DFT results

hybrid DFT (HSE06) run on C-for-N substitution in a suspended h-BN monolayer (remark: such sites, shapes and spins missed their lab check) finished: M_tot (spin only, q = -1) = 0.0 μB, nearest-neighbor C–B distance in charge state -1 = 1.46 angstrom, Bader charge on C (q = -1) = -2.64 e
DFT (r2SCAN) run on O vacancy near the amorphous Al2O3/amorphous InGa3Zn2O8 interface, 6.7 Å into the amorphous InGa3Zn2O8 from interface 2, total charge +1, reaction: H in the O vacancy → the vacancy + H on a nearby anion (remark: one path at one site in one model; an end point may not be fully relaxed; more than one step, with one saddle converged; not checked against measurements) finished: forward reaction barrier = 1.24 eV
r2SCAN+rVV10 run on bare Mo(110) surface, bis(ethylbenzene)molybdenum adsorbed on a full inhibitor layer of bis(dimethylamino)dimethylsilane (bound by SiMe2(NMe2)2 → SiC6H17N2* + ½ H2; 2.0 per nm²), less one molecule per cell,, 1.54 nm² cell finished: min. d(Mo···Mo) between adsorbate and surface = 2.39 angstrom, height of the precursor's Mo relative to the undisturbed layer's topmost non-H atom = -2.8 angstrom, adsorbate net charge from Bader analysis = -0.47 e
rev-vdW-DF2 run on Al(Me-amd)I adsorbed on Al/Co-terminated CoAl(110), Me-amd: N,N'-dimethylacetamidinate (remark: a bond is so stretched that an adsorbate may be little more than its pieces) finished: d(Al–C) in the adsorbate = 2.36 angstrom, internal C-C bond length of the adsorbate = 1.49 angstrom
r2SCAN + spin-orbit coupling run on orthorhombic Cu2GeSe3 in Imm2, r2SCAN structure, axes a < c < b (remark: it has a gap, or nearly one, in some functional, so may be no metal) finished: Fermi velocity averaged over the Fermi surface = 3.27 ×10⁵ m/s
r2SCAN on r2SCAN+rVV10 geometries run on silanol-terminated SiO2 (α-cristobalite, (101) face) with 4.9 single ≡Si–OH sites per nm², Mo atom (in C6H16MoN3; bonded to 3 N, and to O of the surface) of the adsorbed product of the step O-Mo(NtBu)2(NMe2)* → O-Mo(NtBu)(NMe2)(NH)* + Me2C=CH2 (earlier: Mo(NtBu)2(NMe2)2 binds at O-H and loses NMe2 as HNMe2), coverage 0.61 per nm² (remark: the product may have lower forms) finished: ground-state QTAIM charge of Mo = 2.33 e, Bader charge on Mo in the core-hole state, including the charge of the hole = 2.00 e, screening electrons gained by the adsorbate with the core hole (Bader count, which overstates charge transfer) = 0.23
CCSD(T)//ωB97X-D3(BJ) run on gas-phase dissociative electron attachment e⁻ + TiEtCl2 → TiCl2 + C2H5⁻ (remark: not checked against measurements) finished: 0 K thermochemical threshold energy = 2.73 eV
B2GP-PLYP-D3(BJ)//ωB97X-D3(BJ) run on separation of gas-phase Ni(OAc) into neutral Ni and OAc fragments (remark: not checked against measurements) finished: BDE(0 K) = 3.97 eV
r2SCAN ΔSCF on r2SCAN+rVV10 geometries run on (2×2)-O_hcp/Ru(0001) at θ_O = 0.25, C atom (bonded to H, N and C; one of 2 alike) of intact adsorbed pyridine, coverage 0.99 per nm² (remark: not checked against measurements) finished: core-level C 1s binding-energy shift (relative to C bonded to H, N and C in gaseous pyridine, after adding the adsorbate-free surface's work function) = -1.11 eV, initial-state part of the C 1s shift (relative to C bonded to H, N and C in gaseous pyridine, after adding the adsorbate-free surface's work function) = 1.62 eV, final-state (screening) part of the C 1s shift (relative to C bonded to H, N and C in gaseous pyridine, after adding the adsorbate-free surface's work function) = -2.73 eV
DD-PBE0 on HSE06 geometries run on rutile TiO2 in P4_2/mnm, substitutional tungsten impurity at the titanium site (W_Ti), charge +1, spin 1/2, about D2h symmetry, nucleus: O with 3 Ti at 1.94 to 1.97 Å, 4.62 Å from the atom with the most spin, mean of 4 alike (remark: the sign means little, as η is near 1) finished: ¹⁷O quadrupolar coupling constant CQ = 1.37 MHz
r2SCAN+rVV10 run on (001)-oriented anatase TiO2/HfO2 superlattice, 2 and 2 cation planes in turn, stress-free, space group P21/m, the ideal anatase cell's axes a ≤ b (remark: not checked against measurements) finished: lattice parameter a = 3.868 angstrom, b-axis lattice constant = 3.911 angstrom, c lattice parameter = 10.004 angstrom, cell volume per formula unit = 37.81 Å3, maximum deviation of the cell angles from 90° = 2.1 degrees
transition-state theory on HSE06-D3(BJ)//r2SCAN+rVV10 run on amorphous Al2O3 with 7.2 OH per 100 Å² of surface, reaction O-H* + Mo(NMe2)4 → O-Mo(NMe2)3* + HNMe2 (Mo(NMe2)4 = tetrakis(dimethylamido)molybdenum) at a full inhibitor layer of acetylacetone (enol) (bound by Hacac + OH* → C5H7O2* + H2O; 3.6 per nm²), less one molecule per cell,, 1.11 nm² cell, gas at 10 Pa (remark: not checked against measurements; one patch of a glass that a learned potential made; the slab has a lower form; with estimated vibrations) finished: log10 of the net rate per site in s⁻¹ at 150 °C, ignoring competing reactions = -21.4, log10 of the net rate per site in s⁻¹ at 250 °C, ignoring competing reactions = -18.3, log10 of the net rate per site in s⁻¹ at 350 °C, ignoring competing reactions = -16.2